DFT results

ordered In0.5Ga0.5Te, freestanding sheet, two layers, turned 180°, Te over Te | PBE0+D3(BJ)-ATM (remark: doubtful) | electron affinity 3.37 eV
ScBiSe2Te, freestanding sheet | PBE+D3(BJ) (remark: doubtful) | electron affinity 3.99 eV
MoTe2, freestanding sheet, two layers, parallel, Te over a hollow | rev-vdW-DF2 (remark: doubtful) | electron affinity 4.02 eV
PtO2, freestanding sheet, two layers, turned 180°, O over a deeper O | MS2 | electron affinity 5.42 eV
BiAsSe2Te, freestanding sheet, two layers, turned 180°, Te over Bi | r²SCAN (remark: doubtful) | electron affinity 5.31 eV
MoS2, sheet, two layers, parallel, S over a hollow | optB86b-vdW (remark: doubtful) | electron affinity 4.31 eV
SnS2, freestanding sheet, two layers, parallel, S over Sn | r2SCAN+rVV10 | electron affinity 5.41 eV
PbHgTe2, freestanding sheet, two layers, parallel, Te over a hollow | rev-vdW-DF2 (remark: doubtful) | electron affinity 4.98 eV